According to HSE06 on r2SCAN+rVV10 geometries, a (110) SrTiO3/BaZrO3 perovskite SL (repeating sequence of 3 then 1 cation planes, unstressed cell) (remark: not checked against measurements) has an energy with respect to 0.75 SrTiO3 + 0.25 BaZrO3 in their perovskite phases of 120.4 meV per formula unit.